| Compound | Space group | System | Method | ΔEf [eV] |
|---|---|---|---|---|
| YSc5Ga2N8 | Cm | neutral N vacancy (site 8 of 8), 48-atom cell, from the pure elements | r2SCAN | 4.27 |